Calculated properties

compound & system & theory & remark & result \\
\hline
N vacancy near the interface of Si$_{3}$N$_{4}$ on polar GaN surfaces & 1.5 Å into the amorphous Si3N4 from interface 1, the Ga face, (0001), of GaN against Si3N4, total charge +1, reaction: the N vacancy + H2 → 2 H on its cations & HISS + transition-state theory with a kT/h prefactor & one path at one site in one model; the bonds that change differ from those named; not checked against measurements & lg(k$_{f}$/s⁻¹), ZPE-corrected, at 125 °C 5.1; lg(k$_{f}$/s⁻¹), ZPE-corrected, at 400 °C 8.5; log10 of the backward rate constant in s⁻¹, including ZPE correction, at 125 °C 0.6; log10 of the backward rate constant in s⁻¹, including ZPE correction, at 400 °C 5.8 \\
diamond (C) & substitutional nickel (NiC), in its lowest form at each charge & HSE & the spin is unsure & trap level E$_{t}$ − E$_{v}$ (+/0) 1.39 eV; ∂(ε(+1/0) − E$_{VBM}$)/∂P 3 meV/GPa; linear pressure coefficient of E$_{CBM}$ − ε(+1/0) 2 meV/GPa \\
clean Mo(110) surface & C atom (in C10H9ClHf; bonded to H, 2 C and Hf; one of 7 alike) of reacted HfCp2Cl2 (split into C10H9ClHf (on Mo), H (on Mo) and Cl (on Mo)), coverage 0.89 per nm² & RPBE ΔSCF on r2SCAN+rVV10 geometries & its lab check passed, but had no case like this; other products may be lower & C 1s core-electron binding energy (CEBE) from E$_{F}$ on a scale anchored to one measured line 284.97 eV \\
dissociation of adsorbed SiBr$_{3}$ into adsorbed SiBr$_{2}$ and adsorbed Br on the Si-terminated (021) surface of C49-TiSi$_{2}$ (indexed with a < c < b) & - & rev-vdW-DF2 & the saddle is mainly another motion than the bond's breaking & length of the breaking Si-Br bond in the transition state 2.34 Å; ν‡ (magnitude of the imaginary frequency, fixed slab) 12 1/cm; Bader charge on the adsorbate in the transition state (net) -0.54 e; ZPVE correction to the forward barrier height -0.02 eV \\